First-principles data

DD-PBE0 on HSE06 geometries gives a hafnium–vacancy defect pair (Hf_{Si}–V_{N}) in β-Si3N4 (charge 0, spin 1/2, on the N site with 3 Si at a mean 1.73 Å, about Cs symmetry, nucleus: N with 2 Si at 1.71 Å and 1 Hf at 2.07 Å, 2.07 Å from the atom with the most spin) an a_iso(¹⁴N) of 0.88 MHz, an axial part b of the ¹⁴N hyperfine interaction (A∥ = a_iso + 2b) of 2.42 MHz and a local spin population from Voronoi analysis of 0.052 electrons.
r2SCAN meta-GGA gives diffusion of the interstitial C along the coincidence interface of C54 TiSi2(001) with Si-terminated 3C-SiC(111) (3:7 surface cell match, 10.7° rotation, SiC strained by 1.6% and 1%, a < b < c setting) (remark: this method missed its lab check; an idealized interface) an E_m along [110] of 1.98 eV, an E_m in the plane, perpendicular to [110] of 1.98 eV, a lowest activation energy for migration along the boundary minus that in the bulk of 1.00 eV and a migration barrier in the easiest direction minus the bulk's, plus the segregation energy of -0.89 eV.
r²SCAN+rVV10 predicts that the reaction PH2* + H* → PH* + H2(g) (elimination from an adsorbed fragment; the group's H leaves with the other site's H) at neighbouring atoms of two dimers in one row (Ge-PH2 and Ge-H) on Ge(001)-(2×1) with all other surface sites capped by H (lateral cell area of 2.56 nm²) (remark: not checked against measurements; its electronic state is in doubt; the path's product lies well above the lowest) has a ΔE_rxn (adsorbed products, before desorption) of 2.01 eV and a ΔE_des of the gaseous product of 0.02 eV.
PBEsol on HSE06 geometries gives an aluminum–aluminum defect pair (Al_{Hf}–Al_{Hf}) in monoclinic HfO2 (charge -1, spin 1/2, about C1 symmetry, nucleus: Al with 4 O at 1.84 to 1.88 Å, part of the defect, 2.62 Å from the atom with the most spin) (remark: this charge is never the stable one; the isotropic part lacks core polarization) an isotropic hyperfine parameter a for ²⁷Al of -12.0 MHz and a ²⁷Al anisotropic hyperfine constant b (A∥ = a + 2b) of 0.47 MHz.
LC-ωPBE-D3(BJ)/SMD//B3LYP-D4 gives aqueous Al-N scission with the HF/H3O⁺ pair as the etchant (Al(NH2)2(NH3)-NHAl(NH2)2(NH3) cluster for AlN) (3 additional explicit water molecules, 1 M preassociated etchant, incoming ligand binds to the metal first) (remark: this method missed its lab check; the metal has fewer neighbors than in many solids, so may react far more easily than its film; the metal may hold too few waters; ωB97M-V's barriers on metals are below measured ones; forms with a further bridge, which can be much lower, were left out) a free energy of activation ΔG_act (25 °C, max. rise from reactants or any prior minimum) of 78.6 kJ mol⁻¹ and a lg(k/s⁻¹) per bond from Eyring theory at 25 °C and c(preassociated etchant) = 1 mol/L of -1.0.
binary-encounter-Bethe (BEB) theory on Hartree-Fock orbitals with an ωB97M-V threshold gives gaseous Co(OAc)3 (name: tris(acetato)cobalt) (remark: not checked against measurements; its ionization threshold is unsure) a σ_max (total electron-impact ionization) of 22.2 Å² and an electron impact energy at maximum σ_ion of 98 eV.
r²SCAN molecular dynamics predicts that the recoil ejection of SiO from the surface of Si0.5Ge0.5(100)-(2×1), with one H on each dimer atom, then modified (added O: 3.3 per nm²) (kick along the outward normal to the group SiO as a whole with ligands that it shared with its neighbours, which has 3 Si-Ge and 1 O-Si bonds to the surface and whose Si lies 3.54 Å below the highest atom, 1.22 nm² cell at 0 K, one trajectory after a recoil of 14.81 eV) has a normal translational energy of SiO at t = 6.86 fs of 11.50 eV, a normal translational energy of SiO at t = 14.94 fs of 7.72 eV, a normal translational energy of SiO at t = 23.72 fs of 5.92 eV, a normal translational energy of SiO at t = 34.13 fs of 4.94 eV, a normal translational energy of SiO at t = 46.13 fs of 4.30 eV and a normal translational energy of SiO at t = 56.53 fs of 4.13 eV.
RPBE//rev-vdW-DF2 gives SiH3Cl adsorbed on Si-terminated tetragonal MoSi2(112) precovered with 2.4 (CH3)3CN per nm² (1.65 nm² cell) (remark: the same calculation in rev-vdW-DF2 missed its lab check on clean surfaces) an adsorbate binding energy (negative = attractive) of 0.19 eV.
rev-vdW-DF2 gives the band of the antisymmetric deformation of CH3 bonded to N (mixed with the umbrella of CH3 bonded to N; the higher in wavenumber of 2 such; 2 modes per cell) at the reacting site after the step SiMe3* → SiMe2* + Me* (earlier: SiMe3(NMe2) dissociates at its bond to NMe2) on bare Ru(0001) surface (A_cell = 1.0 nm²) (remark: such values missed their lab check in r2SCAN+rVV10; the product may have lower forms) an intensity-weighted centroid of the harmonic frequencies of 1439 cm-1.
PBEsol ΔSCF on HSE06 geometries predicts that an O atom (bonded to 3 Al at 1.83 to 2.06 Å and 1 Sn at 2.18 Å; bonded to the added Sn; 2.0 Å into the amorphous Al2O3 from the interface) at Sn on Ga's site with added H (charge +2; 0.6 Å into the amorphous InGa3Zn2O8 from the interface) in a stack of amorphous Al2O3 on amorphous InGa3Zn2O8 (remark: atoms' shifts narrowly missed their lab check; one small model of the interface; includes a wider rearrangement of the stack; an unsure alignment) has an O 1s CLS vs. mean BE inside defect-free a-Al2O3 of 0.86 eV, an O 1s binding energy shift due to initial-state effects, relative to the line averaged over the interior of the amorphous Al2O3 before the defect is introduced of 1.45 eV and a screening contribution to the O 1s binding-energy shift with respect to the average inside the a-Al2O3 without the defect of -0.59 eV.
harmonic transition-state theory on optB88-vdW//rev-vdW-DF2 gives the reaction CoCp(CO)2* → Co(CO)2* + (Cp)* on Si-terminated CoSi2(111) precovered with 5.4 CH3 per nm² (lateral cell area: 1.49 nm²) (remark: the same calculation in rev-vdW-DF2 missed its lab check on clean surfaces' barriers; the surface itself rearranges; may be too fast, as any rise to the separated fragments isn't counted; DFT didn't follow the whole path) a base-10 logarithm of the forward reaction rate constant in s⁻¹ at 200 °C of 12.0, a base-10 logarithm of the forward reaction rate constant in s⁻¹ at 300 °C of 12.5, a base-10 logarithm of the forward reaction rate constant in s⁻¹ at 400 °C of 12.8 and a log10 of the reactive sticking coefficient at 300 °C, neglecting site blocking by the layer of 0.0.
transition-state theory on PBEsol predicts that Mg_1 on Rh(111) (remark: the same calculation in r2SCAN+rVV10 missed its lab check on barriers; only a scale, as the barrier is under 3 kT) has a single-path hopping rate in the most favourable direction at 100 °C of 1.9e+11 s⁻¹, a single-path hopping rate in the most favourable direction at 250 °C of 4.1e+11 s⁻¹ and a single-path hopping rate in the most favourable direction at 400 °C of 6.2e+11 s⁻¹.
r²SCAN+rVV10 gives 4H-SiC(11-20), clean before adsorbing 29.8 O nm⁻² (A = 1.07 nm² per surface cell) (remark: a rebuilt layer, which a real surface needn't reach) an average Bader charge before modification on lifted surface Si bonded to 4 added O of 2.74 e and an average Bader atomic charge after the modification, for lifted surface Si bonded to 4 of the added O of 3.35 e.
DD-RSH-CAM predicts that the palladium interstitial (Pd_{i}) in zinc-blende AlP (remark: a lower state may be missing; a further charge may be stable; this method missed its lab check) has a lower end of the stable charge-state range of 0.00 e.
harmonic transition-state theory on rev-vdW-DF2 predicts that the reaction Hhfac* → hfac* + H* on Al/Cu-terminated θ-CuAl2(101) (Hhfac: hexafluoroacetylacetone (enol), hfac: hexafluoroacetylacetonate) (remark: this method missed its lab check on barriers; the surface itself rearranges) has a base-10 logarithm of the forward reaction rate constant in s⁻¹ at 200 °C of 6.9, a base-10 logarithm of the forward reaction rate constant in s⁻¹ at 300 °C of 7.9, a base-10 logarithm of the forward reaction rate constant in s⁻¹ at 400 °C of 8.6, a log10 of the site-normalized backward rate constant in s⁻¹ at unit coverages, 300 °C of 2.3 and a log10 γ at 300 °C, γ = reaction probability per gas-surface collision of 0.0.
r2SCAN meta-GGA predicts that a Zn atom (bonded to 5 O; 3.30 Å from the defect) at an O vacancy (charge +2; the missing O was bonded to 2 In and 1 Zn; nearest metals In at 2.3 Å, In at 2.5 Å, Zn at 2.8 Å, Ga at 2.9 Å and Ga at 3.0 Å) in non-crystalline In–Ga–Zn oxide with [In]:[Ga]:[Zn] = 2:1:3 (remark: not checked against measurements; a learned potential made the glass; without the cell's charged background, about 0.2 eV higher per unit of positive charge; with the core hole its sign may differ) has an initial-state Zn 1s binding energy relative to the average for zinc in the defect-free film of -0.10 eV and an initial-state zinc 1s core-electron binding energy minus that of the same atom without the defect of -0.12 eV.